DFT results

r2SCAN predicts that Y2ZrO5 [P21/c] (temperature: 300) has a r2SCAN Boltzmann-transport lattice thermal conductivity κ<sub>l</sub> along the best-conducting direction at 300 K of 2.12 W/(m·K), a direction-averaged phonon thermal conductivity of the isotopically pure crystal at 300 K from the Boltzmann transport equation with r2SCAN of 1.76 W/(m·K), a Γ<sub>4ph</sub>/Γ<sub>total</sub> of heat-carrying phonons at 300 K (r2SCAN, BTE) of 18.8 %, a cutoff MFP giving half of the total lattice thermal conductivity at 300 K by the BTE with the r2SCAN meta-GGA of 8.5 nm, a κ<sub>L</sub> along a at 300 K (BTE, r2SCAN) of 1.50 W/(m·K) and a phonon thermal conductivity along b at 300 K from r²SCAN Boltzmann transport calculations of 2.12 W/(m·K). PBEsol, with HSE06's band energies predicts that GaAlS3 [Cc] has an acoustic-phonon resistivity share ρ<sub>ac</sub>/ρ for electrons (nearest 5%) of 10 %, an electron transport lifetime τ<sub>tr</sub> of 22 fs, an electron mobility along the highest-mobility axis (full matrix elements) of 120 cm²/(V s), a magnitude of the Seebeck coefficient at an electron concentration of 10¹⁸ cm⁻³ in that model of 330 μV K⁻¹, a HSE06 electron DOS effective mass of 0.36 m_e and an electron weighted mobility μ<sub>w</sub> (mobility × DOS mass^(3/2)) of 22 cm²/(V s). r2SCAN gives LaTa<sub>4</sub>O<sub>12</sub> [#229] a square root of the Fermi-surface average of v_F² of 0.95 10⁵ m/s, a Drude plasma frequency for E ∥ a of 0.54 eV, a Drude plasma frequency for E ∥ b of 0.54 eV and a plasma frequency along the c axis of 0.54 eV. PBE0 gives Ba<sub>2</sub>Ga<sub>6</sub>O<sub>11</sub> [#58] a static dielectric constant of 12.7.